Calculations on Mg(XeF2)2(AsF6)2 (Pbam, #55) with r²SCAN+rVV10 yield a shear modulus of 9.0 GPa, a Young's modulus of 22.6 GPa, a Poisson ratio of 0.26, a density of 3.70 g/cm³, a hydrostatic bulk modulus of 13.8 GPa and a universal anisotropy index of 1.3.